Calculated properties

* CdZn5S6 (space group P3m1), at a pressure of 0.5 GPa: GLLB-SC electron effective mass m* 0.21 m_0
* GaB3N2P2 (space group P-6m2): r²SCAN+rVV10 (remark: doubtful: the gap is so narrow that the bands may be inverted) electron effective mass m* 0.09 m_0
* TiOF2 (space group P4/mmm): PBE (remark: doubtful) electron effective mass m* 1.49 m_0
* ordered In0.75Al0.25N (space group Pm), under biaxial strain of -1.5% in the (001) plane: LAK electron effective mass m* 0.14 m_0
* ordered Si2.5Ge0.5N4 (space group Pm), under biaxial strain of -1.6% in the (100) plane: PBEsol electron effective mass m* 0.80 m_0
* TiO2 (space group P3221), under biaxial strain of +1.5% in the (0001) plane: LDA electron effective mass m* 1.61 m_0; vs expt.: unstrained TiO2 (anatase, I41/amd): electron mass = 1 m_e (smallest effective mass, slightly oxygen-deficient)
* ordered W0.5Mo0.5O3 (space group P4/mmm): PBE (remark: doubtful: the gap is so narrow that the bands may be inverted) electron effective mass m* 0.22 m_0
* Ba3ZrTi2O9 (space group Pmm2), +1.12% [100]/[010] shear strain: r2SCAN (remark: doubtful: the cell may not be fully relaxed) electron effective mass m* 0.81 m_0
* ordered Mg0.4Zn0.6O (space group I-4m2): LDA electron effective mass m* 0.23 m_0
* Zn3InScO6 (space group R3m), uniaxial ε_[11-20] = +3%, ε⊥ = 0: PBEsol electron effective mass m* 0.25 m_0
* SnGe2O6 (space group C222), at a pressure of 4 GPa: r2SCAN electron effective mass m* 0.42 m_0
* In6Ga2Te3Se5 (space group Pm): PBE (remark: doubtful: the gap is so narrow that the bands may be inverted) electron effective mass m* 0.07 m_0
* GaAlS3 (space group Cc), (001) biaxial strain, ε∥ = +1.5%, ε⊥ = 0: r2SCAN electron effective mass m* 0.39 m_0
* Ge2Bi2Te5 (space group Cm): GLLB-SC electron effective mass m* 0.20 m_0
* BaTiO3 (space group Amm2), under biaxial strain of +0.75% in the (010) plane: GLLB-SC electron effective mass m* 0.91 m_0; vs expt.: unstrained BaTiO3 (P4mm): electron mass = 6.5 m_e
* InGa4Al3N8 (space group Cm), +1% uniaxial strain parallel to [001]: r2SCAN electron effective mass m* 0.21 m_0